formula & symmetry & system & method & remark & result \\
\hline
a-In–Ga–Zn–O with cation ratio In:Ga:Zn = 5:1:6 & - & In atom (with a share of the trapped electrons; neighbours O at 2.07, 2.17 and 2.18 Å; nearest metal In at 2.89 Å; 1.57 Å from the defect) at an O vacancy with one H 2.6 Å away (charge -1; as H on metal; the missing O was bonded to 2 In and 2 Zn; the metals nearest to the vacant site are In at 1.6 Å, In at 1.9 Å, Zn at 2.6 Å, Zn at 2.7 Å and Zn at 2.9 Å) & HSE06 ΔSCF on r2SCAN geometries & not checked against measurements; a learned potential made the glass; it may ionize in a larger cell; metals trap two of the electrons, and in HSE06 such forms are almost never as stable as charge +1; without the cell's charged background, about 0.2 eV higher per unit of positive charge & ΔBE(In 3d) relative to the In mean in the defect-free film -0.67 eV \\
In2O3 with an amorphous structure & - & O atom (bonded to 4 In; 3.54 Å from the defect) at an O vacancy with one H 2.8 Å away (charge -1; as H on metal; the missing O was bonded to 4 In; the metals nearest to the vacant site are In at 1.8 Å, In at 2.1 Å, In at 2.1 Å, In at 2.6 Å and In at 3.7 Å) & r2SCAN & such values missed their lab check; a learned potential made the glass; it may ionize in a larger cell; metals trap two of the electrons, and in HSE06 such forms are almost never as stable as charge +1 & nuclear quadrupole coupling constant C_Q of ¹⁷O 2.31 MHz; electric-field-gradient (EFG) asymmetry η 0.60 \\
W(110) (clean surface) & - & C atom (bonded to 3 H and C; C-C 1.52 Å) of intact adsorbed AlEt3, coverage 0.88 per nm² & RPBE ΔSCF on r2SCAN+rVV10 geometries & not checked against measurements; at best metastable, as a reacted form is lower & core-level C 1s binding-energy shift (relative to C bonded to 3 H and C in gaseous AlEt3, after adding the adsorbate-free surface's work function) -0.99 eV \\
aqueous conversion of [Zr(C7H5O2)(OH)3(H2O)2] (distorted octahedral, singlet, ligand bound by 1 carboxyl O) to [Zr(C7H5O2)(OH)3(H2O)3] (capped octahedral, singlet, ligand bound by 1 carboxyl O) & - & balanced by liquid water; ligand, in any protonation state: benzoate & ωB97M-V/SMD//B3LYP-D4 with no outer waters & not checked against measurements & Gibbs energy change under standard-state conditions at 25 °C 29.8 kJ/mol \\
amorphous Ga-Zn oxide (Ga:Zn = 1:1) & - & O atom (neighbours Ga at 1.93 Å (which has 5 O), Ga at 1.95 Å (4 O), Zn at 2.01 Å (4 O), Zn at 2.22 Å (4 O); 2.64 Å from the defect) at an O vacancy (charge 0; the missing O was bonded to 1 Ga and 3 Zn; nearest metals Zn at 1.4 Å, Zn at 1.8 Å, Zn at 2.1 Å, Ga at 2.2 Å and Ga at 3.5 Å), 1 eV broadening, energy scale calibrated to ZnO's measured peak & r2SCAN with a full core hole & such values missed their lab check; a learned potential made the glass & O K-edge absorption onset at a cross section of 0.25 Mb 532.15 eV; absorption-weighted mean photon energy ⟨E⟩ at the O K edge from 528 to 548 eV 539.08 eV; oxygen K-edge absorption peak energy (1st of 3 peaks) 534.0 eV; position of the 2nd of 3 oxygen K-edge absorption peaks 539.8 eV; O K-edge absorption peak energy (3rd of 3 peaks) 542.7 eV \\
otherwise clean Si (001)-2×1 surface with +3.0% in-plane lattice strain & - & reaction SiH2Cl* → SiH2* + Cl* (decomposition of an adsorbed fragment; the group's Cl moves to a surface Si atom that is three or more bonds from its site, and its Si atom bonds to a surface Si atom that is two bonds from its site) at the two atoms of one dimer (Si-SiH2Cl and Si-Cl), 2.51 nm² cell & transition-state theory on rev-vdW-DF2//r2SCAN+rVV10 & r2SCAN+rVV10 missed its lab check on barriers; a bare dimer is flat rather than buckled in some state; on this stretched face a flat dimer may be lower; the path was followed in a higher electronic state; the reference surface relaxed to a lower form & log10 k (k in s⁻¹) at 400 °C 7.0; log10 k (k in s⁻¹) at 600 °C 8.2; log10 k (k in s⁻¹) at 800 °C 8.9; log10 k (k in s⁻¹) at 1000 °C 9.4 \\
indium zinc oxide (amorphous, 1 In per 1 Zn) & - & 16 O atoms (those within 4 Å of the defect) at an O vacancy with one H 2.0 Å away (charge -1; as H on metal; the missing O was bonded to 1 In and 3 Zn; the metals nearest to the vacant site are In at 1.6 Å, Zn at 1.9 Å, Zn at 2.1 Å, Zn at 2.6 Å and Zn at 3.3 Å) & r2SCAN & not checked against measurements; a learned potential made the glass; it may ionize in a larger cell; metals trap two of the electrons, and in HSE06 such forms are almost never as stable as charge +1; without the cell's charged background, about 0.2 eV higher per unit of positive charge & mean O 1s binding energy shift in the initial-state approximation, relative to the same atoms without the defect -0.11 eV \\
MgO & Fm-3m, no. 225 & Hg_Mg center, net spin 1 μB at charge -1 and 0 μB at charge -2 & r2SCAN + one-dimensional multiphonon theory with HSE06 coupling & such values missed their lab check badly, and real capture can be far faster & σn(T = 300 K) for direct multiphonon capture of an electron at a defect of charge -1 5.3e-16 cm² \\